According to r²SCAN+rVV10, the (1 0 0) As1 Ni5 Zn2 surface (space group I4/mmm) (7.2 Å thin film) has a vacuum work function of 4.77 eV.
According to WC, the (11-20) Au1 In2 Sb1 Sn2 surface (space group R-3m) (10.7 Å thin film) has a vacuum work function of 4.14 eV.
According to hybrid DFT (HSE06), the (10-10) Cd3 Gd1 surface (space group P6₃/mmc) (11.4 Å thin film) has a vacuum work function of 3.19 eV.
According to optB88-vdW, the (1 1 0) La2 Rh1 Sn4 surface (space group Amm2) (8.1 Å thin film) has a vacuum work function of 3.66 eV.
At the DFT (PBEsol) level, a film with its surfaces parallel to the (0001) planes of Mo2 Ti3 (film thickness ~9 Å, {111}-oriented with respect to the parent cubic axes, V in place of the outermost Ti) shows a vacuum work function of 4.24 eV.
According to r²SCAN+SOC, the (1 0 0) Ir3 W1 surface (space group Pmmn) (8.7 Å thin film) has a vacuum work function of 5.37 eV.
According to r²SCAN+SOC, the (0 0 1) As2 Ca2 Pt1 surface (space group C2/m) (9.6 Å thin film) has a vacuum work function of 4.28 eV.
According to DFT (PBEsol), the (11-20) Al3 Cu2 Ta3 surface (space group P3m1) (10.9 Å thin film) has a vacuum work function of 4.45 eV.
At the DFT (r2SCAN) level, a film with its surfaces parallel to the (010) planes of Ag1 Rh1 Sr4 (slab thickness of about 14 Å, indexed in the ordered cell, Sr atoms nearest the surface replaced with Ca) shows a vacuum work function of 2.81 eV.
At the DFT (PBEsol) level, the (110) surface of TaPtCuZn (space group F-43m) (13.0 Å film) shows a vacuum work function of 4.72 eV.
At the hybrid DFT (HSE06) level, the (0 0 1) As2 In1 Pd7 Sb2 surface (space group C2/m) (15.1 Å thin film) shows a vacuum work function of 4.68 eV.
At the DFT (PBEsol) level, the (1 1 0) Ni2 Sc2 Zr3 surface (space group C2/m) (9.3 Å thin film) shows a vacuum work function of 3.72 eV.